Sc3CuGa3Ge2 (P-62m) by r2SCAN meta-GGA -> electronic density of states at the Fermi level N(E_F) 0.39 per eV per atom
CaNi4Sc (#216) by r2SCAN meta-GGA -> electronic density of states at the Fermi level N(E_F) 1.01 per eV per atom
BaGeNi (#12) by r2SCAN meta-GGA -> electronic density of states at the Fermi level N(E_F) 0.58 per eV per atom
CoCuGaPt (#216) by r2SCAN meta-GGA -> electronic density of states at the Fermi level N(E_F) 0.32 per eV per atom
Sb3Te3Y10 (#189) by r2SCAN+rVV10 -> electronic density of states at the Fermi level N(E_F) 0.47 per eV per atom
YPd9Au2 (P4/mmm) by r2SCAN meta-GGA -> electronic density of states at the Fermi level N(E_F) 0.92 per eV per atom
BaCa2Cu2Ge2 (R-3m) by r2SCAN meta-GGA -> electronic density of states at the Fermi level N(E_F) 0.23 per eV per atom
Co2FeNi (#119) by r2SCAN meta-GGA -> electronic density of states at the Fermi level N(E_F) 0.67 per eV per atom
Sc5Ag4Au (P4/mmm) by r2SCAN meta-GGA -> electronic density of states at the Fermi level N(E_F) 0.67 per eV per atom
PdRhZr4 (#65) by r2SCAN meta-GGA -> electronic density of states at the Fermi level N(E_F) 0.64 per eV per atom
HfTi6Mn2 (C2/m) by r2SCAN meta-GGA -> electronic density of states at the Fermi level N(E_F) 0.86 per eV per atom
MgPdPt (#6) by r2SCAN meta-GGA -> electronic density of states at the Fermi level N(E_F) 0.39 per eV per atom
SrIrPdGe2 (I-4m2) by r2SCAN meta-GGA -> electronic density of states at the Fermi level N(E_F) 0.58 per eV per atom
Au2InTe3 (#9) by r2SCAN+rVV10 -> electronic density of states at the Fermi level N(E_F) 0.38 per eV per atom
Nb5Ni4P4 (#87) by r2SCAN meta-GGA -> electronic density of states at the Fermi level N(E_F) 0.41 per eV per atom
C3NNb4 (#13) by r2SCAN meta-GGA -> electronic density of states at the Fermi level N(E_F) 0.28 per eV per atom